Simulation summary

The reaction OH* + Si(nBu)(OH)3 → C4H11O3Si* + H2O (Si(nBu)(OH)3 = butyltrihydroxysilane) on a-HfO₂ (6.7 OH/nm²) (1.19 nm² of surface per supercell) was studied in rev-vdW-DF2//r2SCAN+rVV10 (remark: r2SCAN+rVV10 missed its lab check on barriers; a lower path may exist; one patch of a glass that a learned potential made), where its activation barrier relative to the adsorbed state equals 0.49 eV and its apparent activation energy relative to the separated reactants equals -1.15 eV.
Within CCSD(T)//ωB97X-D3(BJ), the metathesis reaction Ir(CH₂CHCH₂)(CO)₃ + AlCl₃ → IrCl(CO)₃ + Al(CH₂CHCH₂)Cl₂ in the gas phase (remark: not checked against measurements) is found to have a 298 K reaction enthalpy of 91.5 kJ mol⁻¹.
One impact of a neutral 50 eV Ar atom on (100)-oriented Si slab with a 2×1 reconstruction and every dimer atom singly terminated by Br (incident at 75° from the normal, on a line that passes 1.68 Å from Br 2.1 Å above the top and 0.29 Å from Br 2.1 Å above the top, slab at 0 K, depths below the host's highest atom, negative above it) was studied in r2SCAN molecular dynamics (remark: one trajectory, not a mean), where its kinetic energy carried by the projectile 0.8 fs into the trajectory equals 50.03 eV, its kinetic energy carried by the projectile 5 fs into the trajectory equals 50.03 eV, its kinetic energy carried by the projectile 9.2 fs into the trajectory equals 50.03 eV, its kinetic energy carried by the projectile 13.4 fs into the trajectory equals 50.04 eV, its kinetic energy carried by the projectile 17.6 fs into the trajectory equals 50.03 eV and its kinetic energy carried by the projectile 21.7 fs into the trajectory equals 49.86 eV.
Within PBE0-D3(BJ) on r2SCAN+rVV10 geometries, the reaction Si-H + H2 → Si-H + H2 of one molecule with one Si-H bond in hydrogenated amorphous silicon (a-Si:H) containing 10% hydrogen (H₁₂Si₁₀₈ supercell) (at one 1.5 Å bond picked for a low transition state, with the attacked Si bonded to 1 H and 3 Si, and the leaving H to 1 Si) (remark: barely checked against measurements; a learned potential made the glass; other bonds change too; some cells of the glass have a lower form; probably about 0.2 eV too low, to judge by coupled cluster on molecules; the highest of 2 saddles; a higher saddle may lie on the way) is found to have an ETS (vs. free gas + empty glass) of 1.91 eV.
Within HSE06 + Boltzmann transport with a constant mean free path, tetragonal Pd₄Nb₅As₄ (I4/m) (crystal structure from r2SCAN) (remark: not checked against measurements) is found to have an orbital magnetoresistance with the field perpendicular to the current (three-axis average, field × mean free path = 100 T nm) of 2.1 %, an orbital magnetoresistance with the field perpendicular to the current (three-axis average, field × mean free path = 1000 T nm) of 63 %, an orbital magnetoresistance with field parallel to current (average of three axes, B times mean free path = 100 T nm) of 0.88 % and an orbital magnetoresistance with field parallel to current (average of three axes, B times mean free path = 1000 T nm) of 20 %.
Within ωB97M-V/SMD//B3LYP-D4 with 12 explicit outer waters plus a DLPNO-CCSD(T) correction found without them, the conversion of aqueous [Cu(H₂O)₄]⁺ and C₂F₃O₂⁻ into dissolved [Cu(C₂F₃O₂)(H₂O)₃] plus H₂O (ligand, in any protonation state: trifluoroacetate) (remark: the same calculation in ωB97M-V/SMD missed its lab check; the method's mean absolute error on like measurements is 2.3 log units) is found to have a decadic logarithm of the complexation constant at 25 °C of 0.1.
Within LAK on r2SCAN geometries, an O atom (bonded to 3 Ga; 2.75 Å from the defect) at an O vacancy (charge 0; the missing O was bonded to 3 Ga; nearest metals Ga at 1.5 Å, Ga at 1.7 Å, Ga at 2.2 Å, Ga at 3.3 Å and Ga at 3.5 Å) in glassy Ga₂O₃ (remark: such values missed their lab check; a learned potential made the glass) is found to have a ¹⁷O C_Q of 6.25 MHz.
A Zn atom (bonded to 4 O at 1.89 to 2.16 Å) in In-Ga-Zn oxide (amorphous, 3:1:2 metal atomic ratio) (quenched, defect-free, sample ID 7) was studied in r²SCAN (remark: such values missed their lab check; a learned potential made the glass; the sign means little, as η is near 1), where its ⁶⁷Zn quadrupolar coupling constant C_Q equals -29.1 MHz and its asymmetry ηQ of the quadrupole coupling tensor equals 0.94.